## BN (110) [F-43m]/LaAlO₃ (100) [Pm-3m], lattice match 2
r2SCAN+rVV10 with HSE06 band edges results
band offset VBM(film) − VBM(substrate): 1.30 eV
band offset CBM(film) − CBM(substrate): 2.23 eV

## CoSi₂ (111) [Fm-3m] deposited on Ga₂Te₅ (101) [I4/m]
r2SCAN+rVV10 with HSE06 band edges results
remark: this method failed a lab check: a barrier's change between two metals on one substrate
electron barrier height: 0.505 eV
hole barrier height: 0.990 eV

## 1L-MoTeSe/1L-GaTe
r2SCAN+rVV10 with HSE06 band edges results
remark: this method failed a lab check: barrier for holes
band offset VBM(bottom layer) − VBM(top layer): 0.0608 eV

## Pd (100) [Fm-3m] deposited on BaSrTi₂O₆ (100) [I4mm] [perovskite (110)], lattice match 3
r2SCAN+rVV10 with HSE06 band edges results
remark: this method failed a lab check: a barrier's change between two metals on one substrate
electron barrier height: 0.377 eV
hole barrier height: 2.93 eV

## TiN (100) [Fm-3m] covered by Nb₂B₃ (010) [Cmcm]
r2SCAN+rVV10 results
interfacial work of separation: 2.35 J m⁻²
shortest interfacial contact distance: 2.29 angstrom
contact potential difference V_CPD: 1.40 eV

## P-3m1 TiS2(0001) on P21/c Bi2O3(010)
r2SCAN+rVV10 results
interfacial work of separation: 0.277 J m⁻²
shortest interfacial contact distance: 2.96 angstrom
potential step due to the interface dipole: 0.851 eV

## monolayer MoS2 on Cu(100)
r2SCAN+rVV10 results
rigid work of separation: 1.09 J m⁻²
vertical distance between the monolayer and the surface: 2.24 angstrom
WF of the contact: 4.68 eV
vacuum level change (sheet-covered minus bare surface): 0.109 eV

## CaZrO₃ (010) [Pnma] covered by WN (10-10) [P-6m2], lattice match 2
r2SCAN+rVV10 results
shortest interfacial contact distance: 2.18 angstrom
potential step due to the interface dipole: 2.16 eV

## BaSrTi₂O₆ (100) [I4mm] [perovskite (110)] covered by Pt (110) [Fm-3m], lattice match 2
r2SCAN+rVV10 results
shortest interfacial contact distance: 1.98 angstrom
potential step due to the interface dipole: 1.09 eV

## Nb (110) [Im-3m] deposited on InGaAs₂ (112) [P-4m2] [zincblende (110)]
r2SCAN+rVV10 with HSE06 band edges results
remark: this method failed a lab check: a barrier's change between two metals on one substrate
electron barrier height: -0.140 eV
hole barrier height: 0.699 eV

## P63/mmc BN(0001) on Pn-3m SiC2N4(111)
r2SCAN+rVV10 results
shortest interfacial contact distance: 1.55 angstrom

## C (111) [Fd-3m] covered by TaN (11-20) [P-6m2]
r2SCAN+rVV10 results
shortest interfacial contact distance: 1.65 angstrom

## Ca₃GeO (001) [Imma] covered by ZnS (110) [F-43m]
r2SCAN+rVV10 results
interfacial work of separation: 1.38 J m⁻²
shortest interfacial contact distance: 2.25 angstrom
potential step due to the interface dipole: 2.23 eV

## Fm-3m K2O(110) on P-4m2 Si3Ge(112) [diamond structure (110)]
r2SCAN+rVV10 results
interfacial work of separation: 1.73 J m⁻²
shortest interfacial contact distance: 1.65 angstrom
potential step due to the interface dipole: -4.84 eV

## CaSnO₃ (010) [Pnma] covered by SrO₂ (001) [I4/mmm]
r2SCAN+rVV10 results
interfacial work of separation: 0.798 J m⁻²
shortest interfacial contact distance: 2.21 angstrom
potential step due to the interface dipole: -0.742 eV

## Ba₃In₂O₆ (001) [I4/mmm] covered by TbAs (100) [Fm-3m]
r2SCAN+rVV10 results
remark: this method failed a lab check: work of separation
interfacial work of separation: 1.74 J m⁻²

## β-Ga₀.₇₅Al₁.₂₅O₃/β-Ga₁.₅Al₀.₅O₃ interface, pseudomorphic on β-Al₁.₅Ga₀.₅O₃(−201)
a dielectric-dependent hybrid + spin-orbit coupling results
band offset CBM(second layer) − CBM(first layer): -0.758 eV
theoretical band gap Eg of the first layer: 6.75 eV
theoretical band gap Eg of the second layer: 5.75 eV

## YMgIn₂ [I-42m, no. 121]
r2SCAN meta-GGA results
weight gain in the first step of magnesium uptake: 106.3 %

## CdGa2O4 [Pnma]
derived from HSE06 and from an estimate of the branch point (r2SCAN) results
shifted CNL position E_CNL − EC: 0.295 eV

## Sr₂PdO₃ (001) [Immm]/Nb₂Se₉ (010) [P-1]
r2SCAN+rVV10 with HSE06 band edges results
band offset VBM(film) − VBM(substrate): -0.891 eV
band offset CBM(film) − CBM(substrate): -0.349 eV

## 1L-PtSeTe/1L-BiTeI
HSE06 with r2SCAN's spin-orbit shift results
remark: unreliable, as it has next to no gap
theoretical band gap Eg of the bottom layer: 1.17 eV
theoretical band gap Eg of the top layer: 1.13 eV

## Fm-3m SrF2(110) on Cmc21 SrBi2Ta2O9(110)
r2SCAN+rVV10 results
interfacial work of separation: 1.22 J m⁻²
shortest interfacial contact distance: 2.03 angstrom
potential step due to the interface dipole: -1.68 eV

## Co (10-10)/single-layer GaSe
r2SCAN+rVV10 results
rigid work of separation: 0.815 J m⁻²
vertical distance between the monolayer and the surface: 2.26 angstrom
WF of the contact: 4.84 eV
vacuum level change (sheet-covered minus bare surface): -0.731 eV

## MoTe₂ (0001) [P6₃/mmc] covered by La₂GeI₂ (0001) [R-3m]
r2SCAN+rVV10 results
interfacial work of separation: 0.211 J m⁻²
shortest interfacial contact distance: 3.86 angstrom
potential step due to the interface dipole: 0.0122 eV

## Mg (0001) [P6₃/mmc] covered by ZrH₂ (101) [I4/mmm]
r2SCAN+rVV10 results
interfacial work of separation: 1.48 J m⁻²
shortest interfacial contact distance: 2.08 angstrom
contact potential difference V_CPD: -0.124 eV

## BaF₂ (111) [Fm-3m]/XeF₃ (10-1) [P2₁/c]
r2SCAN+rVV10 with HSE06 band edges results
band offset VBM(film) − VBM(substrate): -0.0902 eV
band offset CBM(film) − CBM(substrate): 4.51 eV

## interface between Pb (111) and anti-CdI2-type Ta₂C (0001)
r2SCAN+rVV10 results
interfacial work of separation: 2.65 J m⁻²
work of adhesion (lesser of the work of separation and twice the metal surface energy): 0.931 J m⁻²
contact angle: 0 deg
interface distance d_int: 2.49 angstrom

## 1L-SiH/1L-InSe
r2SCAN+rVV10 with HSE06 band edges results
remark: this method failed a lab check: barrier for holes
band offset VBM(bottom layer) − VBM(top layer): -0.926 eV

## Si (110) [Fd-3m]/Ga₂O₃ (01-12) [R-3c], lattice match 2
r2SCAN+rVV10 with HSE06 band edges results
band offset VBM(film) − VBM(substrate): 3.90 eV
band offset CBM(film) − CBM(substrate): 0.383 eV
experiment: the interface of Si with Ga2O3 (amorphous): valence band offset = 3.5 eV (Si's edge is the higher, amorphous Ga2O3, by PLD, XPS Kraut method), conduction band offset = 0.2 eV (Ga2O3's edge is the higher, amorphous Ga2O3, by PLD, XPS Kraut method)

## AlInP₂ (100) [P-4m2] [zincblende (110)] covered by Sb₂S₃ (100) [Pnma]
r2SCAN+rVV10 results
interfacial work of separation: 0.374 J m⁻²
shortest interfacial contact distance: 2.12 angstrom
potential step due to the interface dipole: -0.0575 eV

## Ag (111) [Fm-3m] deposited on La₄Ti₃O₁₂ (0001) [R-3]
r2SCAN+rVV10 with HSE06 band edges results
remark: this method failed a lab check: a barrier's change between two metals on one substrate
electron barrier height: 1.19 eV
hole barrier height: 3.31 eV

## Li₂Sr₂Sn₃ [Cmcm, no. 63]
r2SCAN meta-GGA results
shear modulus: 22 GPa
Young's modulus (Y): 55 GPa